First-principles data

When AuBiEu (P6$_{3}$/mmc) (using the EuCuBi cell parameters) is calculated with hybrid DFT (HSE06), the net magnetization is 2.33 Bohr magnetons per atom. We ran optPBE-vdW on Co$_{2}$Pd$_{2}$Pt (I4mm) (using the Co$_{2}$Pd$_{2}$Ni cell parameters) and found that its net magnetization is 0.82 Bohr magnetons per atom. We ran DFT (r2SCAN) on CsI$_{3}$Ti (P6$_{3}$/mmc) (biaxial ε$_{∥}$ = -1%, (10-10) plane) and found that its net magnetization is 0.40 Bohr magnetons per atom. When CoCuTi (I4mm) (biaxial ε$_{∥}$ = +1.6%, (001) plane) is calculated with DFT-PBEsol, the net magnetization is 0.12 Bohr magnetons per atom.